{"compound": "Cr3Si-type V3Au", "method": "AM05", "density of states within about 0.2 eV of the Fermi energy [states/eV per atom]": 1.766}
{"compound": "HgO (mercury oxide)", "space_group": "P6_3mc, #186", "system": "cell parameters taken from CdO", "method": "r²SCAN", "density of states within about 0.2 eV of the Fermi energy [states/eV per atom]": 0.073}
{"compound": "MoRu2", "space_group": "P-6m2", "method": "WC", "density of states within about 0.2 eV of the Fermi energy [states/eV per atom]": 0.920}
{"compound": "Na2Ag2Al", "space_group": "Immm", "method": "GGA-PBEsol", "density of states within about 0.2 eV of the Fermi energy [states/eV per atom]": 0.408, "Hill shear modulus [GPa]": 13.17, "Hill-averaged Young's modulus [GPa]": 35.00, "Poisson's ratio from the Hill-averaged bulk and shear moduli": 0.329, "aggregate compressional wave velocity VP [km/s]": 3.492, "speed of sound (shear waves, polycrystal) [km/s]": 1.763}
{"compound": "Fe2CoNi3 intermetallic", "space_group": "P2/m, #10", "method": "PBEsol+SOC", "density of states within about 0.2 eV of the Fermi energy [states/eV per atom]": 0.794, "largest on-site spin moment [μ_B]": 2.649, "largest magnitude of the atomic orbital moment μL [μ_B]": 0.075}
{"compound": "V4RhAu3 intermetallic", "space_group": "I4/mmm, #139", "system": "cell parameters taken from Ta4RhAu3", "method": "WC", "density of states within about 0.2 eV of the Fermi energy [states/eV per atom]": 1.129, "largest on-site spin moment [μ_B]": 0.000}
{"compound": "ZrNbVW intermetallic", "space_group": "F-43m, #216", "system": "cell parameters taken from TiNbVW", "method": "r²SCAN", "density of states within about 0.2 eV of the Fermi energy [states/eV per atom]": 1.311, "average Fermi velocity [10⁵ m/s]": 4.592, "intraband plasma frequency ωp (isotropic average) [eV]": 7.274, "ρ0λ averaged over transport directions [10⁻¹⁶ Ω m²]": 4.929}
{"compound": "TiCl3", "space_group": "R-3", "system": "at 3 GPa", "method": "PBEsol+SOC", "density of states within about 0.2 eV of the Fermi energy [states/eV per atom]": 0.622, "largest on-site spin moment [μ_B]": 0.816, "largest magnitude of the atomic orbital moment μL [μ_B]": 0.017}
{"compound": "Y2LaInO (yttrium lanthanum indium oxide)", "space_group": "P4/mmm, #123", "system": "cell parameters taken from Y2ScInO", "method": "mBEEF", "density of states within about 0.2 eV of the Fermi energy [states/eV per atom]": 0.505}
{"compound": "AgAl3 intermetallic", "space_group": "P2/c, #13", "method": "GGA-PBEsol", "density of states within about 0.2 eV of the Fermi energy [states/eV per atom]": 0.339}
{"compound": "PtAg3 intermetallic", "space_group": "C2/m, #12", "method": "DFT-LDA", "density of states within about 0.2 eV of the Fermi energy [states/eV per atom]": 0.357, "average Fermi velocity [10⁵ m/s]": 8.173}
{"compound": "PtRu3 intermetallic", "space_group": "Pm-3m, #221", "method": "DFT-LDA", "density of states within about 0.2 eV of the Fermi energy [states/eV per atom]": 0.965, "average Fermi velocity [10⁵ m/s]": 6.309}
{"compound": "NbRuSi2 (niobium ruthenium silicide)", "space_group": "P4/nmm, #129", "method": "optB86b-vdW", "density of states within about 0.2 eV of the Fermi energy [states/eV per atom]": 0.633}
{"compound": "YTi3 intermetallic", "space_group": "Cmcm, #63", "method": "rev-vdW-DF2", "density of states within about 0.2 eV of the Fermi energy [states/eV per atom]": 1.067}
{"compound": "BaPdGe3 (barium palladium germanide)", "space_group": "I4mm, #107", "method": "WC", "density of states within about 0.2 eV of the Fermi energy [states/eV per atom]": 0.380}
{"compound": "V4GaSn intermetallic", "space_group": "P4/mmm, #123", "system": "cell parameters taken from V4GaGe", "method": "v2-sregTM", "density of states within about 0.2 eV of the Fermi energy [states/eV per atom]": 0.660}
{"compound": "delafossite PtCoO2", "system": "+4.5% shear deformation between [1-100] and [11-20]", "method": "r²SCAN+SOC", "density of states within about 0.2 eV of the Fermi energy [states/eV per atom]": 0.116, "E_strained − E_unstrained [meV per atom]": 6.978, "shear stress σs [GPa]": 4.962}
{"compound": "ordered Cd0.5Zn0.5GeBi2", "space_group": "I-4, #82", "method": "GGA-PBEsol", "density of states within about 0.2 eV of the Fermi energy [states/eV per atom]": 0.135}
{"compound": "cubic ZrN", "system": "+2.4% uniaxial strain parallel to [001]", "method": "HSEsol", "density of states within about 0.2 eV of the Fermi energy [states/eV per atom]": 0.278, "average Fermi velocity [10⁵ m/s]": 11.83, "E_strained − E_unstrained [meV per atom]": 11.76, "uniaxial stress (tension positive) [GPa]": 12.29}
{"compound": "CaBi intermetallic", "space_group": "P6_3/mmc, #194", "system": "-1.6% biaxial strain parallel to (0001)", "method": "r²SCAN", "density of states within about 0.2 eV of the Fermi energy [states/eV per atom]": 0.335, "average Fermi velocity [10⁵ m/s]": 8.022, "half-trace of the in-plane stress tensor (compression negative) [GPa]": -1.431}
{"compound": "NiCo3", "space_group": "Pm-3m", "system": "on the lattice of MoCo3", "method": "r²SCAN+SOC", "density of states within about 0.2 eV of the Fermi energy [states/eV per atom]": 0.735, "largest on-site spin moment [μ_B]": 1.974, "largest magnitude of the atomic orbital moment μL [μ_B]": 0.076}
{"compound": "ZrMoN", "space_group": "P31m", "method": "OFR2", "density of states within about 0.2 eV of the Fermi energy [states/eV per atom]": 0.366}
{"compound": "VW intermetallic", "space_group": "P4/nmm, #129", "method": "optPBE-vdW", "density of states within about 0.2 eV of the Fermi energy [states/eV per atom]": 0.883, "average Fermi velocity [10⁵ m/s]": 4.989}
{"compound": "Ni4ZnCuAl2", "space_group": "Cmmm", "method": "HSE", "density of states within about 0.2 eV of the Fermi energy [states/eV per atom]": 0.254, "Hill shear modulus [GPa]": 83.72, "Hill-averaged Young's modulus [GPa]": 215.5, "Poisson's ratio from the Hill-averaged bulk and shear moduli": 0.287, "aggregate compressional wave velocity VP [km/s]": 6.111, "speed of sound (shear waves, polycrystal) [km/s]": 3.340}
{"compound": "ZrAg2 intermetallic", "space_group": "I4/mmm, #139", "method": "GGA-PBEsol", "density of states within about 0.2 eV of the Fermi energy [states/eV per atom]": 0.547, "average Fermi velocity [10⁵ m/s]": 2.477, "intraband plasma frequency ωp (isotropic average) [eV]": 2.263, "free-carrier plasma energy in the ab plane [eV]": 2.504, "c-axis Drude plasma frequency [eV]": 1.680, "ρ0λ averaged over transport directions [10⁻¹⁶ Ω m²]": 30.89}
{"compound": "NbCu3", "space_group": "I4/mmm", "system": "on the lattice of NbAl3", "method": "GGA-PBEsol", "density of states within about 0.2 eV of the Fermi energy [states/eV per atom]": 1.099, "average Fermi velocity [10⁵ m/s]": 2.545}
{"compound": "LaAuGa6", "space_group": "P4/mmm", "system": "+2% biaxial strain in the (100) plane, other dimensions held", "method": "r²SCAN-L", "density of states within about 0.2 eV of the Fermi energy [states/eV per atom]": 0.286, "E_strained − E_unstrained [meV per atom]": 6.215, "half-trace of the in-plane stress tensor (compression negative) [GPa]": 2.946}
{"compound": "TiIrCoAl", "space_group": "F-43m", "method": "HSE", "density of states within about 0.2 eV of the Fermi energy [states/eV per atom]": 0.205, "degree of spin polarisation around EF [%]": 100, "largest on-site spin moment [μ_B]": 1.604}
{"compound": "NbTe2", "space_group": "R3m", "method": "DFT-LDA", "density of states within about 0.2 eV of the Fermi energy [states/eV per atom]": 0.901, "average Fermi velocity [10⁵ m/s]": 2.531}
{"compound": "rock salt GaP", "method": "DFT-LDA", "density of states within about 0.2 eV of the Fermi energy [states/eV per atom]": 0.529, "average Fermi velocity [10⁵ m/s]": 8.418}
{"compound": "TiNbSi2As2", "space_group": "P4mm, #99", "method": "MS1", "density of states within about 0.2 eV of the Fermi energy [states/eV per atom]": 0.290}
{"compound": "In4AuSb5 (indium gold antimonide)", "space_group": "R3m, #160", "method": "rev-vdW-DF2", "density of states within about 0.2 eV of the Fermi energy [states/eV per atom]": 0.458}